Calculated properties

Pt2NiZn (space group P4/mmm), Ag substituting for Ni, 1 in 8 / r²SCAN / lattice constant a: 3.935 Å / lattice constant c: 3.575 Å / mean distance from the doped site to its 12 nearest neighbours: 2.752 Å / change in volume per atom: 2.352 %
mitrofanovite Pt3Te4 (space group #166), substitutional sulfur impurity at the tellurium site (S(Te)) (site 1 of 2), 1/16 substitution / r²SCAN / lattice constant a: 3.981 Å / lattice constant c: 37.01 Å / mean distance from the doped site to its 3 nearest neighbours: 2.496 Å / change in volume per atom: -1.204 %
SrAu2Ga2 (space group #67) / r²SCAN / lattice constant a: 6.321 Å / lattice constant b: 6.364 Å / lattice constant c: 10.62 Å
SrBe2PAs (space group I4mm) / r²SCAN / lattice constant a: 3.736 Å / lattice constant c: 12.69 Å / density: 3.967 g/cm³ / mean distance to the nearest neighbour: 2.453 Å / shortest distance between two atoms: 2.245 Å
PtCu2 (space group #164) / r²SCAN / lattice constant a: 2.684 Å / lattice constant c: 12.54 Å / density: 13.69 g/cm³ / mean distance to the nearest neighbour: 2.574 Å / shortest distance between two atoms: 2.501 Å
zinc blende ZnS, substitutional cobalt impurity at the zinc site (Co(Zn)), 6.25% Co-doped / HSE / lattice constant a: 5.422 Å / mean distance from the doped site to its 4 nearest neighbours: 2.332 Å / change in volume per atom: -0.156 %
LaPd4P2 (space group #136), substitutional carbon impurity at the phosphorus site (C(P)), 1/8 substitution / r²SCAN / lattice constant a: 7.926 Å / lattice constant c: 3.684 Å / mean distance from the doped site to its 6 nearest neighbours: 2.390 Å / change in volume per atom: -1.257 %
Ta5Mo3 (space group #12), substitutional zirconium impurity at the tantalum site (Zr(Ta)) (site 3 of 3), 1/15 substitution / r²SCAN / lattice constant a: 10.32 Å / lattice constant b: 3.228 Å / lattice constant c: 9.296 Å / mean distance from the doped site to its 14 nearest neighbours: 3.027 Å / change in volume per atom: 0.898 %
Cs2CdS2 (space group #72), substitutional phosphorus impurity at the sulfur site (P(S)), 1/12 substitution / HSE / lattice constant a: 7.506 Å / lattice constant b: 14.01 Å / lattice constant c: 6.800 Å / mean distance from the doped site to its 2 nearest neighbours: 2.605 Å / change in volume per atom: 0.713 %
CuBO2 (space group #122), substitutional aluminum impurity at the boron site (Al(B)), 1/10 substitution / r²SCAN / lattice constant a: 4.347 Å / lattice constant c: 7.017 Å / mean distance from the doped site to its 4 nearest neighbours: 1.748 Å / change in volume per atom: 3.361 %
epsilon-GaSe, substitutional iridium impurity at the selenium site (Ir(Se)) (site 2 of 2), 25% Ir-doped / r2SCAN+D3(BJ) / lattice constant a: 3.660 Å / lattice constant c: 15.28 Å / mean distance from the doped site to its 3 nearest neighbours: 2.444 Å / change in volume per atom: -9.604 %
Zr3PtCu2Al3 (space group #189) / r²SCAN / lattice constant a: 6.595 Å / lattice constant c: 4.047 Å / density: 7.373 g/cm³ / mean distance to the nearest neighbour: 2.615 Å / shortest distance between two atoms: 2.520 Å